DFT results

carbon-doped oxide (SiCOH) with two CH3 for every three Si (amorphous Si₂₇C₁₈O₄₅H₅₄ model), reaction Si-O + H2S → Si-SH + H-O of one molecule with one Si-O bond, at one 1.62 Å bond picked as typical, with the attacked Si bonded to 3 O and 1 C, and the leaving O to 2 Si at an angle of 150° to the bond by PBE0-D3(BJ) on r2SCAN+rVV10 geometries (remark: not checked against measurements; the glass is a bond-switching model) -> energy of the molecular precursor state relative to the gas-phase molecule plus the empty glass -0.36 eV
α-cristobalite SiO₂(101) surface with 4.9 single silanol groups per nm², O atom (in a molecule with no bond to the surface; bonded to H and C; donating an H bond to O) of intact adsorbed HCOOH, coverage 0.61 per nm² by HSE06 ΔSCF on r2SCAN+rVV10 geometries (remark: not checked against measurements) -> O 1s CLS vs. gaseous HCOOH (O site bonded to H and C) -0.81 eV
MoF₂* on Mo(321) by RPBE//rev-vdW-DF2 (remark: the same calculation in rev-vdW-DF2 missed its lab check; some starts fell apart, so it may be short-lived) -> formation energy, ΔE_form, using solid Mo, HF gas and H₂ gas as references -1.88 eV
C₂H₆ adsorbed on silicon (100)-(2×1) with one OH and one H on every dimer, the OH groups lined up on the same side of the row, coverage 0.85 per nm², intact by r2SCAN+rVV10 -> surface preparation energy (distortion to the adsorption geometry) 0.01 eV, E_def(adsorbate) 0.00 eV, adsorbate-slab interaction energy, excluding deformation energies -0.21 eV, change in nonlocal dispersion energy on adsorption -0.14 eV
interstitial H atom at the Ru(0001)/CoSi₂(111) coincidence interface with Si termination on the CoSi₂ side, one solute atom per 0.86 nm², matched at 7:13 surface cells, rotated by 5.2°, Ru strained by 2% and 2% by DFT-r2SCAN (remark: not checked against measurements; an idealized interface, with no sites tried inside the Ru; the conductor would break within itself first) -> free-surface segregation energy from an interstitial site in bulk CoSi2 (negative if bound) (solute on the Ru fracture surface) -1.61 eV
gas-phase reaction cyclo[CH2CHCHCH2CHCHCHCH] → cyclo[CCCH2CHCHCH2CHCH] + H2 by optB88-vdW//PBE0-D3(BJ) (remark: not checked against measurements) -> enthalpy change for the reaction at 298 K 205.8 kJ mol⁻¹
fluorinated (1̄11) facet of m-HfO₂ carrying 18.3 F per square nanometre, ligand transfer F* + SiCl2(CH3)2 → Cl* + SiFCl(CH3)2, which hands Cl to a top Hf atom (originally bonded to 5 F and 3 O), 1.31 nm² cell by r2SCAN+rVV10 (remark: not checked against measurements; the ligand ends on another atom; the starting site has a lower form; the surface is metastable, as it has a lower form) -> net reaction energy including product desorption, relative to the separated reactants -0.02 eV
polar orthorhombic ZrO₂ (space group Pca2₁), (001) film at +3% biaxial strain, uniform polarization reversal with the polar and spacer layers swapping roles by r2SCAN+rVV10 -> transition-state cell volume normalised by the number of cation sites 35.65 Å3, theoretical band-gap energy (at the transition state) 4.5 eV